We ran PBEsol+U on BaPb2Ti3O9 (P3m1) (remark: doubtful: it includes the strain energy of another functional's geometry) and found that its BaTiO3–PbTiO3 mixing energy (R3m endmembers as reference) is -0.738 meV/atom.